First-principles data

[MS-PBEl] RhTi2 in I4/mmm, No. 139, uniaxial [001] strain of +1.5%: computed band gap = 0.0 eV; vs experimental value: unstrained RhTi2 (phase not stated): band gap = 0 eV (a metal, no gap)